Simulation summary

* N at the Cu/rock-salt TaN coincidence interface (Cu(111) ∥ TaN(111), Ta-terminated), solute coverage 1 atom per 0.72 nm², 13:9 coincidence cell, 13.9° rotation, TaN strained -2.3% and -2.3%: DFT-r2SCAN (remark: not checked against measurements; an idealized interface, with no sites tried inside the TaN; the partner has distorted; the conductor would break within itself first) free-surface segregation energy from an interstitial site in bulk Cu (negative if bound), solute on the TaN fracture surface -5.05 eV
* α-cristobalite SiO2(101) with 4.9 single silanols per nm², band of the Si-O stretch of OH bonded to Si (mixed with the motion of the slab's own bonds; the lower in wavenumber of 2 such; one mode per cell) at the reacting site after the step O-H* + SiH3(NiPr2) → O-SiH3* + HNiPr2, 1.6 nm² cell: DFT-PBEsol (remark: not checked against measurements; another conformer than in r2SCAN+rVV10; the product may have lower forms) infrared intensity per cell for polarization perpendicular to the surface 23 km/mol
* gaseous SnH(OMe)2, name: hydridodimethoxotin: binary-encounter-Bethe (BEB) theory on G0W0 levels//ωB97X-D3(BJ) (remark: this method missed its lab check) peak total electron-impact ionisation cross-section 14.2 Å²
* bare GaN(10-10), F atom (in F5W; bonded to W; F-W 1.88 Å) of the adsorbed product of the step WF6 → WF5* + F*, coverage 1.01 per nm²: r²SCAN+rVV10 (remark: the product may have lower forms) vertical offset Δz from the highest non-H atom of the pre-adsorption surface 3.8 angstrom
* polar o-HfO$_{2}$ with 6.25% of the cations replaced by Gd and 1.56% of the O sites left vacant as compensation, Hf$_{30}$Gd$_{2}$O$_{63}$ SQS (one configuration), (001) film strained biaxially by -1%, collective polarization reversal, o-t-o path: DFT-r2SCAN (remark: the same calculation in r2SCAN+rVV10 missed its lab check; the tetragonal structure is distorted; real films switch at far lower fields) homogeneous-switching coercive field from the path's steepest slope, forward 20.1 MV/cm, E$_{c}$,int from the path's maximum slope, backward direction 11.2 MV/cm
* O vacancy with 2 H atoms added near the interface between orthorhombic Hf$_{0.5}$Zr$_{0.5}$O$_{2}$(100) and amorphous Al$_{2}$O$_{3}$, a-Al$_{2}$O$_{3}$ side of interface 1, d = 0.7 Å: DFT-r2SCAN (remark: one site in one model; a metastable level in HSE06; the passivant doesn't stay bonded at the defect; the same calculation in HSE06 missed its lab check) thermodynamic transition level (+4/+3) with respect to the valence band maximum of orthorhombic Hf$_{0.5}$Zr$_{0.5}$O$_{2}$ 3.37 eV
* single V atom on free-standing monolayer 1H-MoTe$_{2}$ with a single Mo vacancy: rev-vdW-DF2 on r²SCAN+rVV10 geometries (remark: the same calculation in r2SCAN+rVV10 missed its lab check) binding energy at the most stable site, relative to the free atom (positive = bound) 9.23 eV, saddle-point energy for permeation relative to the free atom -2.71 eV, most favourable site energy, adatom on the perfect sheet taken as zero -7.22 eV, energy change from an adatom on the pristine sheet to the transition state for crossing the sheet -0.69 eV
* sinoite (Si$_{2}$N$_{2}$O), F substituting for O, N↑ − N↓ equivalent to 1 μB at q = 0 and 0 μB at q = -1, higher-lying local minimum at q = -1: DFT-HSE06 (remark: one charge is never the lowest (negative U); such energies were too low in their lab check) vertical transition energy for radiative electron capture, initial charge state 0 0.58 eV, E$_{abs}$ for electron photoemission to the conduction band from q = -1 (vertical) 3.45 eV, vertical transition energy for radiative hole capture, initial charge state -1 3.14 eV, vertical excitation energy from the VBM to the defect level, initial charge state 0 6.02 eV